Computed values

## 4H-silicon carbide [P6₃mc, No. 186], carbon divacancy, 4H polytype, charge -1, spin 1/2, on the quasi-cubic site of C and the quasi-cubic site of C, about C1 symmetry, nucleus: Si with 3 C at 1.87 to 1.93 Å, 3.12 Å from the atom with the most spin
HSE06 hybrid DFT results
remark: the isotropic part lacks core polarization
Fermi-contact hyperfine coupling a for silicon-29: -107 MHz
²⁹Si dipolar hyperfine coupling T (A∥ = a_iso + 2T): -9.98 MHz

## quartz (silica) [P3₂21, No. 154], Cr replacing Si, charge 0, spin 1, about C2 symmetry, nucleus: Si with 4 O at 1.61 to 1.62 Å, 3.13 Å from the atom with the most spin, mean of 2 alike, the higher in isotropic coupling's size of 2 such
HSE06 hybrid DFT results
remark: the isotropic part lacks core polarization
Fermi-contact hyperfine coupling a for silicon-29: -4.83 MHz
²⁹Si dipolar hyperfine coupling T (A∥ = a_iso + 2T): -0.80 MHz